Computed values

Within SevenNet-l3i5+D3(BJ) (machine-learned potential), monoclinic Au1 Cs1 O2 in C2/m (remark: without LO-TO splitting) is found to have a top zone-centre optical mode of 534 cm⁻¹.
Within PBEsol+D3, MgHg4STe4 in Imm2 (-1% uniaxial strain along [001]) is found to have a strain energy E_s of 0.115 meV per atom and a uniaxial normal stress (compression negative) of -0.153 GPa.
Within HSE06, trigonal Ga2 In1 P3 in P3m1 (+0.8% (0001) biaxial strain) is found to have a calculated lowest direct bandgap of 1.809 eV.
B2 AlPt was studied in LDA, where its mean atomic volume equals 14.1 Å3/atom.